Simulation summary

crystal, symmetry, case, theory, remark, result
Sc4Pt3Ga, "R-3m, #166", "(11-20) surface plane, 6.9 Å thick", HSE06 hybrid DFT, -, electronic density of states near the Fermi level (within about 0.2 eV) 0.443 states/eV per atom
HfSbSe4, "C2/m, #12", "ultrathin sheet, 4L", r2SCAN-L, -, electronic density of states near the Fermi level (within about 0.2 eV) 0.340 states/eV per atom
Hf3SnSe6Te2, "Cm, #8", "ultrathin sheet, 1 ML", r2SCAN+D3(BJ)+SOC, -, electronic density of states near the Fermi level (within about 0.2 eV) 0.141 states/eV per atom
LaCoGe2, "Cmcm, #63", "(001) surface plane, 6.3 Å thick", DFT (PBEsol), -, electronic density of states near the Fermi level (within about 0.2 eV) 0.774 states/eV per atom
Ir2CoGe4, -, "(110) thin film, around 10 Å in thickness, indices relative to the ordered structure's axes", SG4, -, electronic density of states near the Fermi level (within about 0.2 eV) 0.623 states/eV per atom
Ti2In, "Cmcm, #63", "(010) surface plane, 14.4 Å thick", r2SCAN+SOC, -, electronic density of states near the Fermi level (within about 0.2 eV) 1.161 states/eV per atom
Au8Ag3In2, Cmmm, "(110) surface, 7.0 Å film", HSE06 hybrid DFT, -, electronic density of states near the Fermi level (within about 0.2 eV) 0.299 states/eV per atom
MgScRhPt, "F-43m, #216", "(110) surface plane, 8.9 Å thick", r2SCAN+SOC, doubtful, electronic density of states near the Fermi level (within about 0.2 eV) 0.371 states/eV per atom
ScVO3, R-3, "(0001) surface, 9.3 Å film", r2SCAN meta-GGA, -, electronic density of states near the Fermi level (within about 0.2 eV) 0.382 states/eV per atom; spin polarization near the Fermi level 100 %; maximum site-projected spin moment 1.753 μ_B
BaPd2InAl, "P4/nmm, #129", "(100) surface plane, 9.1 Å thick", DFT-LDA, -, electronic density of states near the Fermi level (within about 0.2 eV) 0.629 states/eV per atom
AgCu2Al, "P4mm, #99", -, DFT-LDA, -, electronic density of states near the Fermi level (within about 0.2 eV) 0.272 states/eV per atom; average Fermi velocity 10.59 10⁵ m/s
L12 TiCo3, "Pm-3m, #221", -, EV93, doubtful, electronic density of states near the Fermi level (within about 0.2 eV) 0.972 states/eV per atom; average Fermi velocity 2.575 10⁵ m/s; spin polarization near the Fermi level -88.16 %; maximum site-projected spin moment 1.169 μ_B
La2Sc2BiSb, "I4mm, #107", "(100) surface plane, 4.5 Å thick", DFT (PBEsol), -, electronic density of states near the Fermi level (within about 0.2 eV) 1.930 states/eV per atom
Ti3Ta, Imm2, "(100) surface, 7.0 Å film", SOGGA, -, electronic density of states near the Fermi level (within about 0.2 eV) 1.522 states/eV per atom
VMo3, -, "(010) film, about 9 Å thick ({110} on the underlying cubic axes)", r2SCAN meta-GGA, doubtful, electronic density of states near the Fermi level (within about 0.2 eV) 0.736 states/eV per atom
Mn3Co, "P6_3/mmc, #194", -, LDA (VWN), -, electronic density of states near the Fermi level (within about 0.2 eV) 1.126 states/eV per atom
HfNb2Mo, "P4/mmm, #123", -, r2SCAN meta-GGA, -, electronic density of states near the Fermi level (within about 0.2 eV) 1.169 states/eV per atom; average Fermi velocity 4.278 10⁵ m/s
TiTa6Nb2, "P-3m1, #164", "(10-10) surface plane, 8.0 Å thick", DFT (PBEsol), -, electronic density of states near the Fermi level (within about 0.2 eV) 1.452 states/eV per atom
RuIrPd, P3m1, "(11-20) surface, 6.8 Å film", r2SCAN+SOC, -, electronic density of states near the Fermi level (within about 0.2 eV) 1.256 states/eV per atom
Au, Fm-3m, "(10-10) surface, 11.1 Å film", TM, doubtful, electronic density of states near the Fermi level (within about 0.2 eV) 0.286 states/eV per atom
Nb2Pd, "I4/mcm, #140", "(101) surface plane, 6.0 Å thick", r2SCAN meta-GGA, -, electronic density of states near the Fermi level (within about 0.2 eV) 0.953 states/eV per atom
La3PtTe2, "I4/mmm, #139", "(100) surface plane, 6.7 Å thick", DFT (PBEsol), -, electronic density of states near the Fermi level (within about 0.2 eV) 0.861 states/eV per atom
CaCo2Sb2, "I4/mmm, #139", -, r2SCAN meta-GGA, -, electronic density of states near the Fermi level (within about 0.2 eV) 0.468 states/eV per atom; spin polarization near the Fermi level -3.27 %; maximum site-projected spin moment 0.975 μ_B
Co2Pt, -, "(110) thin film, ~7 Å slab cut parallel to {100} of the cubic parent structure, with Fe occupying the outermost Co sites", r2SCAN meta-GGA, -, electronic density of states near the Fermi level (within about 0.2 eV) 0.809 states/eV per atom; spin polarization near the Fermi level -61.04 %; maximum site-projected spin moment 3.243 μ_B